Simulation summary

With r2SCAN+rVV10, we obtain for Li3BiBr6 (C2) an effective mass of holes at 7° to the bc-plane normal of 1.0 m_0, a hole effective mass at 7° from the c axis of 1.8 m_0 and a hole effective mass along b of 2.5 m_0.